compound  system  method  remark  result
hydroxylated bixbyite-phase Y2O3(111) with 3.1 × 10¹⁴ bridging OH per cm²  band of the rock of CH3 bonded to Si (mixed with the antisymmetric Si-C stretch of CH3 bonded to Si; the 2nd highest in wavenumber of 3 such; 2 modes per cell) at the reacting site after the step O-H* + SiMe3(NMe2) → O-SiMe3* + HNMe2, cell covering 1.9 square nanometres  DFT-PBEsol  not checked against measurements; the product may have lower forms  IR band intensity per simulation cell (electric field along the surface normal) 6.6 km/mol
hydroxylated monoclinic HfO2(-111) with terminal and bridging OH densities of 2.3 and 2.3 nm⁻² respectively  band of the Hf-O stretch of OH bonded to Hf (one mode per cell) at the reacting site after the step O-H* + O-Hf(OH)3* → (O)2Hf(OH)2* + H2O (earlier: HfCl4 binds at O-H and loses Cl as HCl, then H2O replaces the grafted group's Cl with OH, releasing HCl (three times)), cell covering 1.3 square nanometres  DFT-PBEsol  not checked against measurements; the product may have lower forms  IR band intensity per simulation cell (electric field along the surface normal) 92 km/mol
amorphous InGaZnO4 with 6.9 OH per nm²  band of the antisymmetric Al-C stretch of CH3 bonded to Al (mixed with the skeletal bend at Al bonded to two C and two O; one mode per cell) at the reacting site after the step O-H* + AlMe3 → O-AlMe2* + CH4, 1.2 nm² cell  DFT-PBEsol  not checked against measurements; one small patch, and a learned potential made the glass; the product may have lower forms; rough, from few k-points  integrated IR absorption intensity per cell, summed over both in-plane polarisations 180 km/mol
H-passivated Si(100)-2×1 surface made up of H–Si–Si–H dimers  band of the C-C stretch of CH bonded to two C and Ru (mixed with the bend of CH bonded to two C and Ru; the 2nd highest in wavenumber of 3 such; one mode per cell) at the reacting site after the step Si-H* + Ru(EtCp)(dmpd) → Si-Ru(EtCp)* + Hdmpd (dmpd = 2,4-dimethylpentadienyl), cell covering 1.2 square nanometres  r2SCAN+rVV10  not checked against measurements; the product may have lower forms  IR band intensity per simulation cell (electric field along the surface normal) 0.3 km/mol
bare ruthenium (0001) substrate  band of the antisymmetric deformation of CH3 bonded to O (2 modes per cell) at the reacting site before the step OMe* → H2C=O* + H* (earlier: OMe is adsorbed alone), cell covering 1.0 square nanometres  rev-vdW-DF2  not checked against measurements  IR band intensity per simulation cell (electric field along the surface normal) 0.0 km/mol
α-cristobalite SiO2(101) with a single-silanol density of 4.9 nm⁻²  band of the antisymmetric N-C stretch of CH3 bonded to N (mixed with the rock of CH3 bonded to C; 2 modes per cell) at the reacting site after the step O-H* + Mo(NtBu)2(NMe2)2 → O-Mo(NtBu)2(NMe2)* + HNMe2, cell covering 1.6 square nanometres  DFT-PBEsol  not checked against measurements; the product may have lower forms  IR band intensity per simulation cell (electric field along the surface normal) 0.2 km/mol
bare iridium (111) substrate  band of the Ta-Cl stretch of Cl bonded to Ta (one mode per cell) at the reacting site after the step TaCl5 → TaCl4* + Cl*, cell covering 1.0 square nanometres  rev-vdW-DF2  not checked against measurements; the product may have lower forms  IR band intensity per simulation cell (electric field along the surface normal) 19 km/mol
clean β-Si3N4(0001) surface  band of the antisymmetric C-H stretch of CH3 bonded to N (the 2nd highest in wavenumber of 3 such; one mode per cell) at the reacting site after the step SiMe3(NMe2) → SiMe3* + NMe2*, cell covering 1.5 square nanometres  DFT-PBEsol  not checked against measurements; the product may have lower forms  IR band intensity per simulation cell (electric field along the surface normal) 2.0 km/mol
bare tungsten (110) substrate  band of the Mo-Cl stretch of Cl bonded to Mo and W (mixed with the Mo-Cl stretch of Cl bonded to Mo and two W; one mode per cell) at the reacting site before the step MoCl3* → MoCl2* + Cl* (earlier: MoCl5 dissociates at its bond to Cl, then the fragment gives Cl to the face), cell covering 1.1 square nanometres  r2SCAN+rVV10  not checked against measurements; one Cl had left the Mo atom beforehand, which the equation doesn't show  IR band intensity per simulation cell (electric field along the surface normal) 0.5 km/mol
OH-terminated α-Al2O3(0001) with 15.3 bridging OH nm⁻²  band of the Al-O stretch of OH bonded to two Al (mixed with the bend of OH bonded to two Al; one mode per cell) at the reacting site after the step O-H* + (O)2HfCl2* → (O)3HfCl* + HCl (earlier: HfCl4 binds at O-H and loses Cl as HCl, then the grafted group loses Cl as HCl to another O-H), cell covering 1.4 square nanometres  rev-vdW-DF2  not checked against measurements; the product may have lower forms; less sure, as it couples to atoms that were held  IR band intensity per simulation cell (electric field along the surface normal) 14 km/mol
bare aluminum (111) substrate  band of the skeletal bend at N bonded to two Al and two C (mixed with the symmetric Al-N stretch of N bonded to two Al and two C; one mode per cell) at the reacting site before the step SiMe3* → SiMe2* + Me* (earlier: SiMe3(NMe2) dissociates at its bond to NMe2), cell covering 1.1 square nanometres  rev-vdW-DF2  not checked against measurements  IR band intensity per simulation cell (electric field along the surface normal) 4.2 km/mol
clean Ge(001)-2×1  band of the bend of GeH bonded to B and two Ge (mixed with the rock of BH2 bonded to two Ge; the higher in wavenumber of 2 such; one mode per cell) at the reacting site after the step BH3(g) → BH2* + H* (at the two atoms of one dimer (bare Ge and bare Ge)), 2.6 nm² cell  DFT-PBEsol  not checked against measurements; other bonds also changed, which the equation doesn't show; the product may have lower forms; rough, from few k-points  integrated IR absorption intensity per cell, summed over both in-plane polarisations 160 km/mol
GaAs(110) fully covered with Ga–OH and As–H groups (one adsorbate per top-layer Ga or As)  band of the antisymmetric Mo-O stretch of O bonded to Mo (one mode per cell) at the reacting site after the step O-H* + MoO2Cl2 → O-MoO2Cl* + HCl, cell covering 1.4 square nanometres  rev-vdW-DF2  not checked against measurements; the product may have lower forms  IR band intensity per simulation cell (electric field along the surface normal) 0.8 km/mol
bare Cu(111)  band of the symmetric C-H stretch of CH3 bonded to Si (3 modes per cell) at the reacting site after the step SiMe3(NMe2) → SiMe3* + NMe2*, 0.9 nm² cell  DFT-PBEsol  not checked against measurements; the product may have lower forms  IR band intensity per simulation cell (electric field along the surface normal) 6.9 km/mol